Calculated properties

## LuDyFe<sub>4</sub> [F-43m, cubic], +2.4% isotropic strain within the (001) plane
MACE-MPA-0 (machine-learned potential) results
elastic strain energy: 8.725 meV per atom
⟨σ<sub>∥</sub>⟩ (tension positive): 3.569 GPa

## Ga<sub>2</sub>NP [P3m1, trigonal], +2.4% strain along the [0001] axis, no transverse cell relaxation
PET-MAD-S 1.6 (machine-learned potential) results
elastic strain energy: 7.157 meV per atom
uniaxial stress σ (positive in tension): 5.894 GPa

## Ge<sub>3</sub>Si<sub>13</sub> [Cm, monoclinic], -2% strain applied along the [100] axis
SevenNet-0 (machine-learned potential) results
elastic strain energy: 3.155 meV per atom
uniaxial stress σ (positive in tension): -2.402 GPa

## L12 LaPd<sub>3</sub> [Pm-3m, cubic], -3% biaxial (001) strain at constant perpendicular cell length
PET-MAD-S 1.6 (machine-learned potential) results
elastic strain energy: 27.55 meV per atom
⟨σ<sub>∥</sub>⟩ (tension positive): -8.606 GPa

## SnGe [I-4m2, tetragonal], +3.6% strain applied along the [110] axis
PET-OMAD-S (machine-learned potential) results
elastic strain energy: 6.248 meV per atom
uniaxial stress σ (positive in tension): 2.470 GPa

## LaPd<sub>5</sub> [P6/mmm, hexagonal], +1.5% isotropic strain within the (0001) plane
DFT (PBE) results
remark: doubtful
elastic strain energy: 5.304 meV per atom

## Zn<sub>4</sub>S<sub>3</sub>Se [P3m1, trigonal], +1.5% biaxial (0001) strain at constant perpendicular cell length
DFT (PBEsol) results
elastic strain energy: 4.373 meV per atom
⟨σ<sub>∥</sub>⟩ (tension positive): 2.495 GPa

## Li<sub>7</sub>VAs<sub>4</sub> [C2/c, monoclinic], strained +2.4% in shear between [100] and [010]
PET-MAD-S 1.6 (machine-learned potential) results
elastic strain energy: 0.849 meV per atom
shear stress component: 0.643 GPa

## SrMg2Bi2 [P-3m1], -2.4% uniaxial strain along [11-20]
DFT (PBEsol) results
elastic strain energy: 3.423 meV per atom
uniaxial stress σ (positive in tension): -1.396 GPa

## AgAuCu3Al5 [Cm], -3% biaxial strain in the (100) plane
PET-OMat-S (machine-learned potential) results
elastic strain energy: 15.48 meV per atom
⟨σ<sub>∥</sub>⟩ (tension positive): -5.239 GPa

## wurtzite aluminum nitride [P6<sub>3</sub>mc, hexagonal], -1.2% strain applied along the [0001] axis
SevenNet-0 (machine-learned potential) results
elastic strain energy: 1.310 meV per atom
uniaxial stress σ (positive in tension): -3.226 GPa

## Na<sub>2</sub>PdC<sub>2</sub> [P-3m1, trigonal], +1% isotropic strain within the (0001) plane
DFT (PBE) results
elastic strain energy: 0.219 meV per atom
⟨σ<sub>∥</sub>⟩ (tension positive): 0.618 GPa

## RhPt [R-3m, rhombohedral], +1.6% isotropic strain within the (0001) plane
r2SCAN meta-GGA results
remark: doubtful
elastic strain energy: 9.619 meV per atom

## Ba2ZrSnO6 [P4/mmm], -2.4% biaxial strain in the (001) plane
DFT (PBEsol) results
elastic strain energy: 19.48 meV per atom
⟨σ<sub>∥</sub>⟩ (tension positive): -9.229 GPa

## SnGe<sub>3</sub>Se<sub>2</sub>Te<sub>2</sub> [Pm, monoclinic], -1.5% biaxial (001) strain at constant perpendicular cell length
rev-vdW-DF2 results
elastic strain energy: 3.737 meV per atom
⟨σ<sub>∥</sub>⟩ (tension positive): -1.455 GPa

## hcp ruthenium, +1.5% isotropic strain within the (0001) plane
EAM (force field) results
elastic strain energy: 4.785 meV per atom
⟨σ<sub>∥</sub>⟩ (tension positive): 3.406 GPa